Calculated properties

Within ωB97X-D3(BJ), gaseous Fe(chd)(CO)3⁻ (doublet, rearranged, anion of: tricarbonyl(1,3-cyclohexadiene)iron) is found to have a Fe-C distance (min.) of 1.770 angstrom.